DFT results

At the PET-OMat-S (machine-learned potential) level, ZrAlSe (space group P4/nmm) shows an elastic constant C44 of 50.02 GPa and a Poisson's ratio (Hill average) of 0.303.
According to DFT (PBEsol), hexagonal Ge2PdPtZr2 (space group P-6m2) has an energy of formation of -0.9 eV/atom.
At the DD-RSH-CAM level, tetragonal CuOSY (space group P4/nmm) (under 5 GPa pressure) shows a theoretical smallest direct gap of 3.627 eV.
According to HSE06 hybrid DFT, Ba2Zn3CdO6 (space group C2) has a theoretical band gap of 2.7 eV.
According to DFT-LDA, monoclinic AgCNO (space group P2_1/m) (under biaxial strain of +2% in the (001) plane) has a lowest optical phonon at the zone centre (negative if imaginary) of 34.89 cm⁻¹.
At the vdW-DF2 level, tetragonal CuHfSc (space group P4/nmm) (in the HfTiCu lattice) shows a density of states within about 0.2 eV of the Fermi level of 1.008 states/eV per atom, a spin polarisation near the Fermi level of -12.57 % and a largest spin moment on one atom of 0.308 μB.
At the HSE06 hybrid DFT level, cubic CdCu4Nb (space group F-43m) shows a theoretical band gap of 0.0 eV.
According to PET-OMat-S (machine-learned potential), rhombohedral CdHg3MgSe5 (space group R3m) has a lowest optical phonon at the zone centre (negative if imaginary) of 18.62 cm⁻¹, a mean lattice thermal conductivity at 300 K of 1.298 W/(m K), a lattice thermal conductivity across the c axis at 300 K of 1.458 W/(m K), a lattice thermal conductivity along the c axis at 300 K of 0.979 W/(m K) and a mean lattice thermal conductivity at 300 K with a single isotope of each element of 1.311 W/(m K).